First-principles data

Task: estimate the HSEsol result for ZrSnS4 (space group P2/m).
Answer: calculated band gap 0.4 eV